We ran Boltzmann equation in PET-MAD, on a structure that the potential relaxed and DFT didn't, with Ga's mass set to 49.4 on Ga1 O4 P1 [Cmcm, #63] (temperature: 300, mass of: Ga, mass: 49.4) and found that its MLIP-BTE ⟨κ_l⟩ at room temperature with one element assigned a different mass is 8.80 W m-1 K-1, its largest principal value of the MLIP-BTE lattice thermal conductivity tensor at room temperature after mass substitution on one element is 11.22 W m-1 K-1, its smallest principal value of the MLIP-based BTE lattice thermal conductivity tensor at room temperature with the mass of one element artificially altered is 6.10 W m-1 K-1, its lattice thermal conductivity anisotropy ratio κ_max/κ_min at room temperature (BTE, machine-learned potential, one element's mass changed) is 1.84, its average κ_L at room temperature without isotope scattering (MLIP, BTE, one element's mass altered) is 8.84 W m-1 K-1 and its mean relative phonon linewidth at room temperature (BTE, machine-learning potential, one element's mass changed) is 2.23 %.

We ran r2SCAN+rVV10 on Lu2 Ni1 Sn2 [C2/m, #12] and found that its net spin moment is 0.00 Bohr magnetons per atom.

When As1 Co1 O6 Pt1 [P312, #149] is calculated with r2SCAN+U, the elastic shear modulus is 147 GPa and the Young's modulus is 370 GPa.

We ran Boltzmann equation in r2SCAN on Hf1 O6 Pr1 Sb1 [P312, #149] and found that its coherence fraction κ_C/(κ_P + κ_C) at room temperature from r2SCAN BTE calculations is 2.87 %, its ratio of largest to smallest principal lattice thermal conductivity at room temperature from the phonon Boltzmann equation at the r²SCAN level is 1.36, its smallest eigenvalue of the κ_L tensor at room temperature (r2SCAN-BTE) is 5.10 W m-1 K-1, its average phonon linewidth-to-frequency ratio at room temperature from the Boltzmann transport equation with r2SCAN is 1.36 % and its average κ_L (r2SCAN, 300 K) is 6.32 W m-1 K-1.

We ran r2SCAN+U on H1 O5 Pb1 V1 Zn1 [P2_12_12_1, #19] and found that its V/N is 12.0 A^3/atom.

When a (130)-oriented Ag3 S1 Te2 surface [Cmcm, #63] is calculated with r2SCAN+rVV10, the work function φ is 5.29 eV.

We ran G0W0 from r2SCAN (with r2SCAN's spin-orbit coupling added) on Ag1 In1 Te4 Zn2 [I-4, #82] and found that its calculated G0W0+SOC direct band gap is 1.19 eV and its calculated energy difference between the lowest direct and fundamental quasiparticle gaps (G₀W₀ including spin–orbit coupling) is 0.00 eV.

When Ba2 Ga7 Pd1 [P4mm, #99] (spin-orbit: if heavy) is calculated with phonons alone in r2SCAN, at 300 K, the intrinsic (phonon-limited) resistivity ρ_e-ph at room temperature (r²SCAN plus SOC correction, if any) is 30.30 μΩ cm and the r2SCAN electron mean free path at room temperature, including any spin-orbit correction is 6.6 nm.

We ran r2SCAN, from the optical spectrum on In1 Zr1 [P4/mmm, #123] (wavelength: 930, thickness: 10) and found that its intraband plasma energy ħω_p is 5.05 eV.

When Ba6 In2 O1 [P2_1/c, #14] is calculated with r2SCAN (remark: the magnetic order is undecided), the net spin moment is 0.08 Bohr magnetons per atom.

When Ag2 Cl5 Hg1 [C2/c, #15] is calculated with r2SCAN+rVV10, the density is 4.86 g/cm^3, the ΔE vs. competing phases is 58 meV atom⁻¹ and the energy of cohesion is 2.36 eV per atom.

We ran HSE06 on Zr3GeO8 [P-43m] and found that its calculated E_g is 5.70 eV.